Within r2SCAN, AcScP$_{2}$O$_{8}$ (#164) is found to have a distance to the next valence band of 0.13 eV. Within r2SCAN+rVV10, GaYBa$_{2}$S$_{5}$ (#36) is found to have a distance to the next valence band of 0.00 eV. Within r2SCAN+rVV10, Ba2InAsTe5 (Cmc21) is found to have a distance to the next valence band of 0.18 eV. Within r2SCAN+rVV10, ordered W$_{0.75}$Mo$_{0.25}$S$_{2}$ (#187) is found to have a distance to the next valence band of 0.08 eV.